Computed values

DFT (LDA) predicts that 2H-SiGe (+2.4% uniaxial strain parallel to [11-20]) has a lowest zone-centre optic mode frequency (negative when imaginary) of 70.60 cm^-1. GFN1-xTB (tight binding) gives 2H-tungsten disulfide a lowest zone-centre optic mode frequency (negative when imaginary) of 23.59 cm^-1.